DFT results

Calculations on LaPdPb [P63mc] with PET-OMAD-S (machine-learned potential) yield an isotropic shear modulus μ (Hill approximation) of 18.43 GPa, a Hill Young's modulus EH of 50.70 GPa, an elastic stiffness constant C11 of 110.4 GPa, an elastic stiffness constant C12 of 87.13 GPa, an elastic stiffness constant C13 of 52.32 GPa and an elastic stiffness constant C33 of 64.23 GPa.
Calculations on Ba1 In1 Pt1 Sn2 [Imm2, orthorhombic] with PET-OMAD-S (machine-learned potential) yield an isotropic shear modulus μ (Hill approximation) of 23.08 GPa, a Hill Young's modulus EH of 61.77 GPa, a Poisson's ratio (Voigt–Reuss–Hill average) of 0.338, a polycrystalline longitudinal sound velocity of 3.310 km s⁻¹, a vt (polycrystal) of 1.636 km s⁻¹ and an elastic Debye temperature θD of 183.7 K.